Simulation summary

* Ge2IrO6 (P-42_1m): r2SCAN max. atomic moment 0.30 μ_B, magnetisation μ0M 0.00 T, absolute spin polarisation at the Fermi level 0.00 %, min(E_non-FM) − EFM -13 meV per magnetic atom
* CoPd3S (R-3c): PBEsol max. atomic moment 1.24 μ_B, magnetisation μ0M 0.28 T, absolute spin polarisation at the Fermi level 49 %, min(E_non-FM) − EFM 24 meV per magnetic atom
* Ba2CrMnRu2H12 (Pc): r²SCANh (remark: the magnetic order is undecided) max. atomic moment 3.80 μ_B, magnetisation μ0M 0.00 T, min(E_non-FM) − EFM -28 meV per magnetic atom
* MgMn4Ge3 (Ama2): r2SCAN max. atomic moment 3.56 μ_B, magnetisation μ0M 0.00 T, absolute spin polarisation at the Fermi level 0.00 %, min(E_non-FM) − EFM -24 meV per magnetic atom
* La4NiMn3O12 (lanthanum nickel manganese oxide) (P-1): r²SCAN+U max. atomic moment 3.83 μ_B, magnetisation μ0M 0.64 T, min(E_non-FM) − EFM 19 meV per magnetic atom
* BiAl3Te6 (bismuth aluminum telluride) (C2): r²SCAN+rVV10 max. atomic moment 0.20 μ_B, magnetisation μ0M 0.00 T
* In2MoO3 (P-1): r2SCAN (remark: the magnetic order is undecided) max. atomic moment 0.12 μ_B, magnetisation μ0M 0.01 T, absolute spin polarisation at the Fermi level 2 %, min(E_non-FM) − EFM 0.0 meV per magnetic atom
* Ba2Ni3Ir5 (R-3m): r2SCAN (remark: the magnetic order is undecided) max. atomic moment 0.72 μ_B, magnetisation μ0M 0.02 T, absolute spin polarisation at the Fermi level 3 %, min(E_non-FM) − EFM 1 meV per magnetic atom